DFT results

compound & space group & method & electron effective mass for density of states calculations [m_e] & conduction band effective density of states N_c at 300 K [cm^-3] & gap to the next-higher conduction band [eV] & m_h [m_e] & hole DOS effective mass [m_e] & effective density of states in the valence band at 300 K [cm^-3] \\
\hline
AlNbO₄ & F4̄3m & DFT-r2SCAN & 5.5 & 3.3e+20 & 0.45 & 2.7 & 14 & 1.3e+21 \\
Ho₃SbO₃ & C2/m & DFT-r2SCAN & 8.2 & 5.9e+20 & 0.29 & 0.32 & 1.3 & 3.8e+19 \\
K₂NaNbSe₄ & I4̄2m & r²SCAN+rVV10 & 0.97 & 2.4e+19 & 0.05 & 0.97 & 1.8 & 6.2e+19 \\
Cu₂MoTe₄ & I4̄2m & r²SCAN+rVV10 & 1.5 & 4.7e+19 & 0.01 & 0.64 & 1.3 & 3.6e+19 \\